DFT results

Mn2GeRuO6 (space group R-3, no. 148) by r2SCAN+U => mass density 5.89 g/cm^3, decomposition energy (negative if stable) 37 meV per atom, electronic density of states at the Fermi level N(E_F) 0.09 per eV per atom
Si2B11O10S7 (space group P-3) by r2SCAN+rVV10 => mass density 2.37 g/cm^3
BaPbSiO6Se (space group P1, no. 1) by r2SCAN meta-GGA => mass density 5.55 g/cm^3, decomposition energy (negative if stable) 34 meV per atom, cohesive energy per atom 5.09 eV/atom
RbFe2(PO4)2 (space group I-4) by r2SCAN meta-GGA => mass density 2.70 g/cm^3, decomposition energy (negative if stable) 50 meV per atom, cohesive energy per atom 5.17 eV/atom, electronic density of states at the Fermi level N(E_F) 0.81 per eV per atom
NiFeSi2 (space group P2_1, no. 4) by DFT (PBE) => mass density 6.38 g/cm^3, decomposition energy (negative if stable) -24 meV per atom, cohesive energy per atom 5.23 eV/atom, electronic density of states at the Fermi level N(E_F) 0.10 per eV per atom
LiNaGeO3 (space group P2_1, no. 4) by r2SCAN meta-GGA => mass density 3.46 g/cm^3, decomposition energy (negative if stable) 6 meV per atom, cohesive energy per atom 4.54 eV/atom
Cr2Ba2CsF11 (space group I4/mmm, no. 139) by r2SCAN+U => mass density 4.34 g/cm^3
Al3Ni3CoSi (space group R3, no. 146) by r2SCAN meta-GGA => mass density 6.14 g/cm^3, decomposition energy (negative if stable) 46 meV per atom, cohesive energy per atom 4.85 eV/atom, electronic density of states at the Fermi level N(E_F) 0.20 per eV per atom